{"compound": "CuHfP2", "space_group": "P4/nmm", "method": "DFT (r2SCAN)", "density of states within about 0.2 eV of the Fermi level [states/eV per atom]": 0.284}
{"compound": "CaMg2Cu2", "space_group": "C2/m", "method": "hybrid DFT (HSE06)", "calculated band gap [eV]": 0.00}
{"compound": "VCrFe10Pd4", "space_group": "Cmmm", "method": "DFT-PBEsol", "remark": "doubtful", "net moment [μB per atom]": 1.27}
{"compound": "LuRe2", "space_group": "P63/mmc", "system": "(10-10) surface, 13.8 Å film", "method": "HSEsol", "work function [eV]": 3.41}